| crystal | space group | theory | result |
|---|---|---|---|
| Rh₄CuAl₅ | P4/mmm | r2SCAN | imaginary part of the interband dielectric function at 0.5 eV 31; imaginary part of the interband dielectric function at 0.75 eV 29; imaginary part of the interband dielectric function at 1 eV 31; imaginary part of the interband dielectric function at 1.25 eV 34; imaginary part of the interband dielectric function at 1.5 eV 30; imaginary part of the interband dielectric function at 2 eV 15 |
| CaLaAgS₃ | Pnma | r2SCAN with spin–orbit coupling | spin splitting of the valence band 0.00 meV; spin-splitting parameter α of the valence band 0.00 eV Å; CB spin splitting 0.00 meV; conduction-band spin-splitting constant α 0.00 eV Å |